First-principles data

Cu at the Σ13 (314̄0) symmetric tilt grain boundary about [0001] in hcp Ru (one impurity atom per 0.83 nm²) was studied in RPBE (remark: only its sign in r2SCAN was checked against measurements; the host has moments that may be an artifact), where its free-surface minus interface segregation energy per solute atom (Rice-Wang, negative = embrittling), with the solute at its as-cleaved surface site equals -0.65 eV. H interstitial at the coincidence-site-lattice interface between B20 CoSi(001) and N-terminated TiN(111) (one impurity atom per 1.15 nm², near-coincidence match of 6:15 surface cells, in-plane rotation 0°, misfit accommodated by straining TiN 1.5% and -2.4%) was studied in DFT (r2SCAN) (remark: this method missed its lab check; an idealized interface, with no sites tried inside the TiN; may not be fully relaxed; the host has moments that may be an artifact; the interface was relaxed in a higher electronic state), where its Rice-Wang change in work of separation per solute atom, solute on the TiN fracture surface (negative if embrittling) equals -1.39 eV and its solute effect on work of separation, ΔW_sep per unit area, solute on the TiN cleavage surface equals -0.19 J/m². Ta at the Σ7 (321)[-111] symmetric tilt grain boundary in bcc Mo (one solute atom per 0.93 nm²) was studied in DFT (r2SCAN) (remark: only its sign was checked against measurements), where its ΔW_sep per solute atom (Rice-Wang), solute at the most stable site of either fracture surface, negative for embrittlement equals 0.19 eV and its ΔW_sep (solute at its lowest-energy fracture-surface site) equals 0.03 J/m². Within RPBE, copper at the coincidence-lattice interface of molybdenum (110) with the aluminum-terminated (0001) face of α-phase Al₂O₃ (one impurity atom per 0.77 nm², near-coincidence match of 11:4 surface cells, in-plane rotation 7.1°, misfit accommodated by straining Al₂O₃ 2.4% and -3.9%) (remark: the same calculation in r2SCAN missed its lab check; an idealized interface, with no sites tried inside the Al2O3; the cell's two interfaces act on each other across the thin layer) is found to have an effect of solute on work of separation, per solute atom, Rice-Wang (positive = cohesion-enhancing, negative = embrittling), Mo-side fracture surface carrying the solute of -0.35 eV. C at the coincidence interface of Ir(111) with N-terminated WC-type TaN(0001) (one solute atom per 1.02 nm², matched at 16:13 surface cells, rotated by 13.9°, TaN strained by 2.7% and 2.7%) was studied in DFT-PBEsol (remark: the same calculation in r2SCAN missed its lab check; an idealized interface, with no sites tried inside the TaN; the fracture surfaces are metastable), where its Rice-Wang change in work of separation per solute atom, solute on the TaN fracture surface (negative if embrittling) equals 0.90 eV. Within DFT-PBEsol, Ta at the Σ11 (113)[1-10] symmetric tilt grain boundary in fcc Rh (one solute atom per 0.84 nm²) (remark: only its sign in r2SCAN was checked against measurements) is found to have a ΔW_sep per solute atom (Rice-Wang), solute at the most stable site of either fracture surface, negative for embrittlement of -0.05 eV. carbon at the Σ3 (112)[11̄0] symmetric tilt grain boundary in fcc copper (one impurity atom per 0.63 nm²) was studied in RPBE (remark: only its sign in r2SCAN was checked against measurements), where its ΔW_sep per solute atom (Rice-Wang), solute at the most stable site of either fracture surface, negative for embrittlement equals -0.19 eV. Within r2SCAN+rVV10, interstitial N at the coincidence interface of NiAl(110) with two sheets of graphene (solute coverage of one atom per 1.04 nm², surface unit cells matched 9:20, relative rotation 30°, 0.8% and -1.2% strain on graphene) (remark: the same calculation in r2SCAN missed its lab check; an idealized interface, with no sites tried inside the graphene) is found to have a segregation-induced change in the ideal work of separation per solute atom left on the graphene side (Rice-Wang, negative = embrittling) of 4.79 eV and a change in the work of separation per area (solute on the graphene fracture surface) of 0.74 J/m². Within DFT (r2SCAN), S segregated to the coincidence interface between Mo(110) and Si-terminated 3C-SiC(111) (one impurity atom per 0.84 nm², near-coincidence match of 6:5 surface cells, in-plane rotation 19.5°, misfit accommodated by straining SiC 2.3% and 0.2%) (remark: this method missed its lab check; an idealized interface, with no sites tried inside the SiC; includes a transfer of charge that parted faces wouldn't have) is found to have a Rice-Wang change in work of separation per solute atom, solute on the SiC fracture surface (negative if embrittling) of -1.67 eV and a solute effect on work of separation, ΔW_sep per unit area, solute on the SiC cleavage surface of -0.32 J/m². Within DFT-PBEsol, Ti at the coincidence interface of Mo(110) with β-Si3N4(0001) (one solute atom per 1.05 nm², matched at 15:2 surface cells, rotated by 19.5°, Si3N4 strained by 3.6% and 1.5%) (remark: the same calculation in r2SCAN missed its lab check; an idealized interface, with no sites tried inside the Si3N4; includes a transfer of charge that parted faces wouldn't have) is found to have a Rice-Wang change in work of separation per solute atom, solute on the Si₃N₄ fracture surface (negative if embrittling) of -0.21 eV. Within DFT-PBEsol, Mn substituting for Al at the Σ5 (310)[001] symmetric tilt grain boundary in NiAl with the CsCl structure (one impurity atom per 0.78 nm²) (remark: not checked against measurements) is found to have a ΔW_sep per solute atom (Rice-Wang), solute at the most stable site of either fracture surface, negative for embrittlement of 0.00 eV. Al on a Ni site at the Σ5 (310)[001] symmetric tilt grain boundary of CaF2-type NiSi₂ (one impurity atom per 0.92 nm²) was studied in DFT (r2SCAN) (remark: not checked against measurements; the fracture surfaces are metastable; the cut leaves faces that lie above the crystal's plain ones), where its free-surface minus interface segregation energy per solute atom (Rice-Wang, negative = embrittling), with the solute at its as-cleaved surface site equals -0.31 eV, its change in work of separation per area, solute retained at the site exposed by cleavage equals -0.05 J/m² and its surface binding energy of the solute with respect to a substitutional site in bulk NiSi₂, solute left in place on cleavage, negative for binding equals -2.45 eV. Within RPBE, Si segregated to the coincidence interface between Cu(111) and C-terminated 3C-SiC(1̄1̄1̄) (one impurity atom per 0.72 nm², near-coincidence match of 13:9 surface cells, in-plane rotation 13.9°, misfit accommodated by straining SiC -1.4% and -1.4%) (remark: the same calculation in r2SCAN missed its lab check; an idealized interface, with no sites tried inside the SiC) is found to have an effect of solute on work of separation, per solute atom, Rice-Wang (positive = cohesion-enhancing, negative = embrittling), Cu-side fracture surface carrying the solute of 0.24 eV. Within DFT-PBEsol, Zn at the coincidence interface of Cu(111) with Ti-terminated TiN(111) (one solute atom per 0.66 nm², matched at 4:3 surface cells, rotated by 30°, TiN strained by -2.4% and -2.4%) (remark: the same calculation in r2SCAN missed its lab check; an idealized interface, with no sites tried inside the TiN; the conductor would break within itself first) is found to have a Rice-Wang change in work of separation per solute atom, solute on the TiN fracture surface (negative if embrittling) of 0.12 eV. a Mg_Cu substitutional defect at the Σ5 (310)[001] symmetric tilt GB in CuAl₂ (θ) (one impurity atom per 0.91 nm²) was studied in DFT (r2SCAN) (remark: not checked against measurements), where its ΔW_sep per solute atom (Rice-Wang), solute at the most stable site of either fracture surface, negative for embrittlement equals -1.62 eV, its ΔW_sep (solute at its lowest-energy fracture-surface site) equals -0.28 J/m² and its solute segregation energy to the free surface of CuAl₂, substitutional bulk reference, most favourable site on either fracture surface (negative favours segregation) equals -1.89 eV. Sn substituting for Al at the Σ5 (310)[001] symmetric tilt grain boundary in RuAl with the CsCl structure (one impurity atom per 0.84 nm²) was studied in RPBE (remark: not checked against measurements), where its ΔW_sep per solute atom (Rice-Wang), solute at the most stable site of either fracture surface, negative for embrittlement equals -1.06 eV.